Simulation summary

Calculations on Ca5NpN5 [C2/m, No. 12] with HSE06 yield a computed smallest valence-to-conduction band separation at the same k-point of 1.82 eV.
With r²SCAN, we obtain for NiPu2HfS5 [Cmc21] a number of electrons in occupied 3p states per S atom of 4.5 and a mean energy of the filled sulfur 3p states measured from the Fermi level of -4.15 eV.
Calculations on YAgMgF6 [P42nm] with r2SCAN shifted to the HSE06 gap yield an ordinary refractive index at 589 nm of 1.48 and a refractive index along the c axis at 589 nm of 1.51.
Calculations on KAsO3 [Pbcn, No. 60] with r²SCAN yield an electron density-of-states effective mass of 0.59 m_0, a conduction band effective density of states N_c at 300 K of 1.1e+19 cm⁻³, an energy offset of the second conduction band from the first of 0.56 eV, a m_h* of 9.7 m_0, a DOS effective mass m*_DOS (holes) of 20 m_0 and a N_v at 300 K of 2.3e+21 cm⁻³.